{"compound": "tetragonal ordered In₀.₅Al₀.₅P", "space_group": "P4̄m2, no. 115", "system": "(100) facet", "method": "r²SCAN+rVV10", "surface energy [J/m2]": 1.00}
{"compound": "cubic Lu₃HfN₄", "space_group": "Pm3̄m, no. 221", "system": "(100) facet", "method": "PBEsol", "surface energy [J/m2]": 1.42}
{"compound": "monoclinic GeSi₁₁C₁₂", "space_group": "Pm, no. 6", "system": "(210) facet", "method": "r2SCAN", "surface energy [J/m2]": 2.69}
{"compound": "YCu2Si2", "space_group": "I4/mmm", "system": "(103) surface", "method": "PBEsol", "surface energy [J/m2]": 1.52}
{"compound": "monoclinic ordered BiBr₂.₅Cl₀.₅", "space_group": "Pm, no. 6", "system": "(111) facet", "method": "r²SCAN+rVV10", "surface energy [J/m2]": 0.15}
{"compound": "rhombohedral FeRu₃Si₄", "space_group": "R3̄m, no. 166", "system": "(011̄8) facet, no spin", "method": "r2SCAN", "surface energy [J/m2]": 1.65}
{"compound": "Sc2Hf3Si3C", "space_group": "P63/mcm", "system": "(10-11) surface", "method": "r2SCAN", "surface energy [J/m2]": 1.90}
{"compound": "orthorhombic iron diantimonide", "space_group": "Pnnm, no. 58", "system": "(111) facet, no spin", "method": "PBEsol", "surface energy [J/m2]": 1.10}